Calculated properties

monoclinic CoNi2Sn4 (110) surface (space group C2/m, No. 12), slab thickness = 7.6 Å by r²SCAN → surface formation energy 1.22 J m⁻²
tetragonal Y5Sc4Rh4 (101) surface (space group I4/m, No. 87), slab thickness = 11.8 Å by HSE (remark: doubtful: it includes the strain energy of another functional's geometry) → surface formation energy 1.08 J m⁻²
hexagonal Zr2N2Te (11-20) surface (space group P6_3/mmc, No. 194), slab thickness = 5.5 Å by r²SCAN → surface formation energy 1.05 J m⁻²
Ga4AlPSb4 (space group Imm2), (100) surface, 8.5 Å film by PET-OMAD-S (machine-learned potential) → surface formation energy 0.56 J m⁻²
monoclinic Zr2In (001) surface (space group C2/m, No. 12), slab thickness = 20.7 Å by HSE (remark: doubtful: it includes the strain energy of another functional's geometry) → surface formation energy 1.57 J m⁻²
BaIrIn2 (space group Cmcm), (001) surface, 16.1 Å film by WC (remark: doubtful: it includes the strain energy of another functional's geometry) → surface formation energy 0.84 J m⁻²
rhombohedral AuBi2Sb (11-20) surface (space group R-3m, No. 166), slab thickness = 10.7 Å by GGA-PBEsol → surface formation energy 0.53 J m⁻²
rhombohedral ordered Cd0.25Hg0.75S0.5Te0.5 (11-20) surface (space group R3m, No. 160), slab thickness = 4.4 Å by HISS (remark: doubtful: it includes the strain energy of another functional's geometry) → surface formation energy 0.11 J m⁻²